Simulation summary

Task: estimate the rVV10 result for SnGe4Se4Te (R3m).
Answer: volume 26.4 Å³/atom

Task: estimate the DFT (PBEsol) result for GaPS2Se2 (#1).
Answer: volume 23.7 Å³/atom

Task: estimate the DSH result for Mg2Cd2HgSeTe4 (Cm) (-1% biaxial strain in the (010) plane).
Answer: calculated smallest direct gap 1.999 eV

Q: What does DFT (PBEsol) give for rhombohedral NaLiSn$_2$Br$_6$ (R3, no. 146) (remark: without LO-TO splitting)?
A: The highest zone-center phonon is 211 cm-1.

Task: estimate the DFT (PBEsol) result for orthorhombic MnPt$_2$ (Immm, no. 71) (remark: not the ground state).
Answer: volume 14.3 Å³/atom

Q: What does AM05 give for Y4SbP2Se (P2/m)?
A: The density of states within about 0.2 eV of the Fermi level is 0.255 states/eV per atom.

Task: estimate the DFT-LDA result for Ag4CuGaAs (P4/mmm) (remark: doubtful: it includes the strain energy of another functional's geometry).
Answer: formation energy 0.14 eV/atom

Task: estimate the HSE06 hybrid DFT result for PtNi2Si3 (P4/mmm).
Answer: lowest optical phonon at the zone centre (negative if imaginary) 40.32 cm⁻¹

Q: What does vdW-DF2 give for hexagonal AuIn (P6$_3$/mmc, no. 194) (remark: doubtful: it relaxed to a cell whose proportions differ from the given one's by over 8%)?
A: The volume is 26.9 Å³/atom.

Q: What does r2SCAN meta-GGA give for cubic Sr$_2$TiPbO$_6$ (Fm$\bar{3}$m, no. 225)?
A: The volume is 13.4 Å³/atom.

Q: What does r2SCAN meta-GGA give for tetragonal RbCdAs (P4/nmm, no. 129)?
A: The electron effective mass is 0.10 m_e.

Q: What does BEEF-vdW give for trigonal TiMo$_2$SiC$_4$ (P3m1, no. 156)?
A: The density of states within about 0.2 eV of the Fermi level is 0.250 states/eV per atom.

Q: What does PBEsol+D3 give for Sn2F3Cl (Cmcm) (remark: doubtful: it includes the strain energy of another functional's geometry)?
A: The formation energy is -1.96 eV/atom.

Task: estimate the HSEsol result for Sr2TiNbO6 (I4/m) (+3% uniaxial strain along [110]).
Answer: calculated band gap 0.00 eV

Q: What does r2SCAN meta-GGA give for tetragonal tungsten digermanide (I4/mmm, no. 139) (+1.5% uniaxial strain along [100])?
A: The lowest optical phonon at the zone centre (negative if imaginary) is 162.0 cm⁻¹.

Q: What does PET-OMAD-S (machine-learned potential) give for tetragonal MgNiSc$_2$ (P4/mmm, no. 123) (remark: doubtful: the cell and its end members may not have kept one structure)?
A: The energy of mixing from MgSc and NiSc in the Pm-3m structure is 122.8 meV/atom.